Simulation summary

Within r2SCAN meta-GGA, iridium-site palladium (6-fold site) in Ir3Ni5Si8 [No. 8] (1-in-6 replacement) is found to have a lattice constant a of 11.67 Å, a lattice constant b of 6.744 Å, a lattice constant c of 5.252 Å, a mean distance from the doped site to its 6 nearest neighbours of 2.454 Å and a change in volume per atom of 0.220 %. Within r2SCAN meta-GGA, silicon-site iridium in Hf3Si2 [No. 127] (1-in-12 replacement) is found to have a lattice constant a of 7.007 Å, a lattice constant c of 3.686 Å, a mean distance from the doped site to its 9 nearest neighbours of 2.751 Å and a change in volume per atom of 0.898 %. HfTiNi2Si2 [No. 31] was studied in r2SCAN meta-GGA, where its lattice constant a equals 3.711 Å, its lattice constant b equals 6.265 Å, its lattice constant c equals 7.076 Å, its density equals 8.074 g/cm³, its mean distance to the nearest neighbour equals 2.419 Å and its shortest distance between two atoms equals 2.301 Å. Hf2TiTe6 [No. 164] was studied in r2SCAN+D3(BJ), where its lattice constant a equals 3.911 Å and its lattice constant c equals 20.01 Å.